Calculated properties

| Formula | Space group | Case | Method | IP [eV] |
|---|---|---|---|---|
| Pb2SeTe | P-1 | (001) surface, 14.5 Å film | DFT-LDA | 4.22 |
| ScAlAs2 | R-3m | (11-20) surface, 3.8 Å film | optB86b-vdW | 4.98 |